DFT results

gas-phase dissociative ionization e⁻ + InCl3(NHMe2) → InCl2(NHMe2)⁺ + Cl + 2 e⁻ by PBE0-D3(BJ)//ωB97X-D3(BJ) (remark: not checked against measurements) -> thermochemical onset at 0 K 10.76 eV
low-density non-crystalline InGaZnO₄ (mass density 5.53 g/cm³), Zn atom (bonded to 4 O; 3.63 Å from the defect) at an O vacancy holding one H (charge -1; as H on metal; the missing O was bonded to 1 Ga and 2 Zn; nearest metals Ga at 1.6 Å, Zn at 2.4 Å, Zn at 2.8 Å, Zn at 3.3 Å and Ga at 3.3 Å) by r²SCAN (remark: not checked against measurements; a learned potential made the glass; metals trap two of the electrons, and in HSE06 such forms are almost never as stable as charge +1; without the cell's charged background, about 0.2 eV higher per unit of positive charge; with the core hole its sign may differ) -> initial-state chemical shift of the Zn 1s binding energy from its mean in the defect-free film 0.17 eV, change in the atom's initial-state Zn 1s binding energy on introducing the defect -0.17 eV